{"compound": "Y₄P₃", "space_group": "R3̄m, #166", "method": "r2SCAN+rVV10", "occupation n_4d per Y atom": 2.0, "occupation n_3p per P atom": 3.9, "P 3p-band center vs. EF (occupied states) [eV]": -3.02}
{"compound": "Rb₂Nb₂P₂S₁₁", "space_group": "P2₁/m, #11", "method": "r2SCAN+rVV10", "occupation n_4p per Rb atom": 6.0, "centre of gravity of the occupied Rb 4p states with respect to the top of the valence band [eV]": -10.56, "occupation n_4d per Nb atom": 3.9, "centre of gravity of the occupied Nb 4d states with respect to the top of the valence band [eV]": -2.96, "occupation n_3p per P atom": 2.8, "occupation n_3p per S atom": 4.5}
{"compound": "Ca2Ag5Al4", "space_group": "Fmmm", "method": "r²SCAN", "occupation n_4d per Ag atom": 9.8, "Ag 4d-band center vs. EF (occupied states) [eV]": -5.51, "occupation n_3p per Al atom": 2.7, "Al 3p-band center vs. EF (occupied states) [eV]": -2.80}
{"compound": "TlScVCl₆", "space_group": "P3̄1c, #163", "method": "r2SCAN+U+rVV10", "occupation n_3p per Cl atom": 5.5, "centre of gravity of the occupied Cl 3p states with respect to the top of the valence band [eV]": -3.61}
{"compound": "Ti2Pt2InBi", "space_group": "I-42d", "method": "r²SCAN", "occupation n_3d per Ti atom": 2.8, "centre of gravity of the occupied Ti 3d states with respect to the top of the valence band [eV]": -1.64, "occupation n_5d per Pt atom": 8.9, "centre of gravity of the occupied Pt 5d states with respect to the top of the valence band [eV]": -3.86, "occupation n_5s per In atom": 1.3, "centre of gravity of the occupied In 5s states with respect to the top of the valence band [eV]": -5.89}
{"compound": "La₄NSeS₂", "space_group": "P2/m, #10", "method": "r²SCAN", "occupation n_5d per La atom": 1.8, "La 5d-band center vs. EF (occupied states) [eV]": -2.89, "occupation n_4f per La atom": 0.2, "La 4f-band center vs. EF (occupied states) [eV]": -2.52, "occupation n_2p per N atom": 4.0, "N 2p-band center vs. EF (occupied states) [eV]": -2.78}
{"compound": "Ba2SrAu", "space_group": "Cmcm", "method": "r²SCAN", "occupation n_5p per Ba atom": 6.0, "Ba 5p-band center vs. EF (occupied states) [eV]": -14.57, "occupation n_5d per Au atom": 9.8, "Au 5d-band center vs. EF (occupied states) [eV]": -4.57}
{"compound": "Fe₂IrPd₂Pt₂", "space_group": "C2/m, #12", "method": "r²SCAN", "occupation n_3d per Fe atom": 6.4, "Fe 3d-band center vs. EF (occupied states) [eV]": -3.66, "occupation n_5d per Ir atom": 8.1, "Ir 5d-band center vs. EF (occupied states) [eV]": -2.84, "occupation n_4d per Pd atom": 9.3, "Pd 4d-band center vs. EF (occupied states) [eV]": -3.33}
{"compound": "Sc₂GaSi", "space_group": "P2₁/m, #11", "method": "r²SCAN", "occupation n_3p per Si atom": 3.2, "Si 3p-band center vs. EF (occupied states) [eV]": -2.81}
{"compound": "BaU₄O₁₀", "space_group": "I4/mmm, #139", "method": "r2SCAN+U", "occupation n_2p per O atom": 4.7, "O 2p-band center vs. EF (occupied states) [eV]": -4.19}
{"compound": "Cs3MoReO8", "space_group": "R3m", "method": "r²SCAN", "occupation n_2p per O atom": 4.8, "centre of gravity of the occupied O 2p states with respect to the top of the valence band [eV]": -2.02}
{"compound": "Sr2InSn3", "space_group": "Cm", "method": "r²SCAN", "occupation n_5p per Sn atom": 3.0, "Sn 5p-band center vs. EF (occupied states) [eV]": -2.61}
{"compound": "PdAu₂Te₄", "space_group": "Imma, #74", "method": "r2SCAN+rVV10", "occupation n_4d per Pd atom": 9.1, "Pd 4d-band center vs. EF (occupied states) [eV]": -3.96, "occupation n_5d per Au atom": 9.6, "Au 5d-band center vs. EF (occupied states) [eV]": -4.66, "occupation n_5s per Te atom": 1.9, "Te 5s-band center vs. EF (occupied states) [eV]": -11.68}
{"compound": "Rb₃Ce₃ThSe₈", "space_group": "R3̄m, #166", "method": "r2SCAN+rVV10", "occupation n_5f per Th atom": 0.6, "centre of gravity of the occupied Th 5f states with respect to the top of the valence band [eV]": -2.09, "occupation n_4p per Se atom": 4.7, "centre of gravity of the occupied Se 4p states with respect to the top of the valence band [eV]": -2.63}
{"compound": "Sc₂CoGe₃", "space_group": "Cm, #8", "method": "r²SCAN", "occupation n_3d per Sc atom": 1.9, "Sc 3d-band center vs. EF (occupied states) [eV]": -2.01, "occupation n_3d per Co atom": 8.0, "Co 3d-band center vs. EF (occupied states) [eV]": -1.76, "occupation n_4s per Ge atom": 1.4, "Ge 4s-band center vs. EF (occupied states) [eV]": -8.97}
{"compound": "alpha-CaZn₂(PO₄)₂", "method": "r²SCAN", "occupation n_3d per Zn atom": 9.9, "centre of gravity of the occupied Zn 3d states with respect to the top of the valence band [eV]": -4.09, "occupation n_3p per P atom": 1.0, "centre of gravity of the occupied P 3p states with respect to the top of the valence band [eV]": -5.03, "occupation n_2p per O atom": 5.2, "centre of gravity of the occupied O 2p states with respect to the top of the valence band [eV]": -2.86}